Computed values

Fe3Ge (Pm-3m) / DFT (PBEsol) / total magnetic moment per atom: 1.56 Bohr magnetons per atom; vs expt.: saturation moment per atom 1.65 μB (cubic)
ScGaAl2N4 (P-42m, tetragonal), -3% uniaxial strain along [001] / AM05 / average volume per atom: 11.6 A^3/atom
CsZnP (P-6m2, hexagonal) / DFT (PBEsol) / average volume per atom: 27.3 A^3/atom
BaVN3 (Cmcm, orthorhombic) / N12 / average volume per atom: 15.3 A^3/atom
alpha-nitrogen (N), at 1.5 GPa / vdW-DF3-opt1 (remark: doubtful: the result may have an error that comes from the set-up or the analysis) / softest optical mode frequency at q = 0 (negative if unstable): 13.65 1/cm
Ra2SrCaBr8 (C2/m, monoclinic) / r2SCAN meta-GGA / formation energy: -2.51 eV/atom
CsLiSO4 (F-43m), on the lattice of CsLiSeO4 / r2SCAN meta-GGA (remark: without LO-TO splitting) / highest Γ-point phonon frequency: 1078 1/cm
SrCu4P2 (R-3m) / HSE06 hybrid DFT (remark: without LO-TO splitting) / highest Γ-point phonon frequency: 293 1/cm